r2SCAN meta-GGA run on tetragonal (P42/nmc) HfO2 with Y on 12.5% of the cation sites and F on 6.25% of the anion sites, stress-free, one quasi-random Hf28Y4O60F4 cell (remark: not checked against measurements; the tetragonal cell is distorted, and is tetragonal only on average) finished: theoretical band gap Eg (counting any defect levels) = 4.80 eV
r2SCAN meta-GGA run on La-doped wurtzite AlN with La on 16.7% of cation sites, filling adjacent (0001) planes one after another, no external stress, supercell composition Al40La8N48 (remark: the same calculation in HSE06 missed its lab check) finished: theoretical band gap Eg (counting any defect levels) = 1.97 eV